PbBeSnTe3 [Imm2] was studied in DFT (r2SCAN) (remark: doubtful: it relaxed to a cell whose proportions differ from the given one's by over 8%), where its formation energy equals -0.15 eV per atom.
Within DFT (LDA), RbRhTe2 [R-3m] (remark: doubtful: it includes the strain energy of another functional's geometry) is found to have a formation energy of -0.61 eV per atom.
CaAg2Ge [R-3m] was studied in r²SCAN-L, where its formation energy equals -0.17 eV per atom.
InRhNbLi [F4̄3m] was studied in DFT (r2SCAN), where its formation energy equals -0.46 eV per atom.
Within SevenNet-0 (machine-learned potential), MoTi₃C₄ [R3̄m] is found to have a formation energy of -0.74 eV per atom.
Within r²SCAN+D3(BJ), Au₂Sc₂Sr₃O₅Se₂ [I4/mmm] is found to have a formation energy of -2.58 eV per atom.
Within MACE-MPA-0 (machine-learned potential), Zr2VMo [R-3m] is found to have a formation energy of 0.11 eV per atom.
Within MACE-MPA-0 (machine-learned potential), MgGa3O [Pm-3m] is found to have a formation energy of -0.41 eV per atom.